| Compound | Symmetry | Functional | Remark | Result |
|---|---|---|---|---|
| ZrVGe | P4/nmm | HSE12 | - | density of states within about 0.4 eV of the Fermi energy 0.309 states/eV per atom |
| Ca4SeTe3 | Cmmm | DFT (PBEsol) | - | total (electronic + ionic) dielectric constant 12.9 |
| ZnAuCsTe2 | Cmme | DFT (r2SCAN) | - | ⟨ε∞⟩ 5.860; directionally averaged long-wavelength refractive index 2.421 |
| NiMo | Pmma | WC | doubtful: it includes the strain energy of another functional's geometry | ΔHf -0.05 eV atom⁻¹ |